Calculated properties

formula; space group; system; functional; remark; result
Ag₅Sn; P6̄2m; +2% (0001) biaxial strain; r²SCAN; doubtful; strain-induced change in total energy 6.870 meV per atom
TaPt; Pmma; -1% uniaxial strain along [001]; EAM (force field); doubtful: it relaxed to a cell whose proportions differ from the given one's by over 8%; "strain-induced change in total energy 0.707 meV per atom; σ (uniaxial, tension positive) -1.362 GPa"